Simulation summary

Zr2S3Se, sheet, -0.8% biaxial strain in its plane by GGA-PBEsol -> VBM depth below vacuum 6.58 eV
InGa4Sb5 (R3m), +1% biaxial strain in the (0001) plane by GGA-PBEsol -> energy relative to the unstrained structure 1.789 meV per atom, mean in-plane stress σ_∥ (positive = tensile) 0.969 GPa
Ga2SeS, nanosheet by revTPSS (remark: doubtful) -> VBM depth below vacuum 6.22 eV
YAlO3 (R-3c, No. 167) by HSE -> calculated E_gap 6.75 eV
HfCrC2 (P4/mmm, No. 123) by GGA-PBEsol (remark: not the ground state) -> average volume per atom 10.5 A^3/atom
cubic ZrN, at p = 2.5 GPa by SevenNet-l3i5 (machine-learned potential) (remark: without LO-TO splitting) -> highest phonon wavenumber at q = 0 (without LO–TO splitting) 466 cm⁻¹
Ag2ZnSnS4 (I-42m, No. 121), +1.5% equibiaxial strain in (110) by PET-MAD-S 1.6 (machine-learned potential) -> energy relative to the unstrained structure 3.302 meV per atom, mean in-plane stress σ_∥ (positive = tensile) 1.516 GPa
BiSbSeTe2, nanosheet by GGA-PBEsol -> conduction band minimum below the vacuum level 4.63 eV
TaCu (C2/m, No. 12), +2% equibiaxial strain in (010) by PBE+rVV10L -> electronic density of states near the Fermi level (within about 0.2 eV) 0.748 states/eV per atom
AuIn5S8 (F-43m, No. 216) by PET-MAD-S 1.6 (machine-learned potential) -> wavenumber of the lowest-lying optical phonon at the Brillouin zone centre (negative if imaginary) 37.80 cm⁻¹
Cd6SSe2Te3 (P3m1, No. 156) by optB88-vdW -> average volume per atom 32.5 A^3/atom
SnWO5 (Pmn2_1, No. 31) by CHGNet 0.3.0 (machine-learned potential) -> average volume per atom 14.6 A^3/atom